Simulation summary

Compound; Symmetry; Case; Functional; Result
strontium calcium beryllium oxide (Sr₉Ca₁₇BeO₂₇); R3m, No. 160; -; DFT (r2SCAN); "ρ 3.97 g/cm³; formation energy with respect to competing phases 70 meV per atom; cohesion energy 5.51 eV per atom"
bismuth indium sulfide (Bi₃InS₆); P2₁/m, No. 11; without spin polarization; r2SCAN+rVV10; "ρ 6.12 g/cm³; cohesion energy 3.37 eV per atom"
intermetallic MoCr₂; Fd3̄m, No. 227; -; DFT (r2SCAN); "ρ 8.57 g/cm³; formation energy with respect to competing phases 305 meV per atom; cohesion energy 3.90 eV per atom; density of states at the Fermi energy 1.38 per eV per atom"
CaAgP; P-62m; -; DFT (r2SCAN); "ρ 4.98 g/cm³; formation energy with respect to competing phases -21 meV per atom; cohesion energy 3.66 eV per atom; density of states at the Fermi energy 0.00 per eV per atom"